Compound & Space group & Theory & Volume-specific absorption cross-section σ$_{abs}$/V of a small sphere in H₂O (400–700 nm) [μm²/μm³] & Volume-specific absorption cross-section σ$_{abs}$/V of a small sphere in H₂O (700–1350 nm) [μm²/μm³] \\
\hline
orthorhombic Zn$_{3}$CuCa & No. 63 & r²SCAN & 24 & 2.2 \\